Compound	Space group	Functional	Electron population outside the atomic regions per formula unit
MgIn2Ga6	P6/mmm	r2SCAN meta-GGA	0.05